Calculated properties

RPBE on r²SCAN+rVV10 geometries predicts that a short-circuited TiN(111)/HfO2(001)/TiN(111) capacitor with a polar Pca2_1 film and Ti-terminated electrodes (8 cation planes thick, rock-salt TiN strained to fit the film, abrupt single-domain model, polarization counted from cubic fluorite, with 1/2 O removed and 1/2 N added for each outermost cation at its top interface, polarized away from the top interface) (remark: not checked against measurements; includes any change in the interface's reconstruction) has an energy change from the stoichiometric interface (relative to O2 and N2 at 0 K, uncorrected) of 1.84 eV per O replaced.
LDA on r²SCAN+rVV10 geometries gives a ferroelectric Pca2_1 HfO2(111) film sandwiched between Ru(0001) electrodes under short-circuit conditions (6 cation planes thick, hcp Ru strained to fit the film, abrupt single-domain model, polarization counted from cubic fluorite, with 1/2 O removed and 1/2 F added for each outermost cation at its top interface, polarized toward the top interface) (remark: not checked against measurements; includes any change in the interface's reconstruction) an energy change from the stoichiometric interface (relative to O2 and F2 at 0 K, uncorrected) of -0.04 eV per O replaced.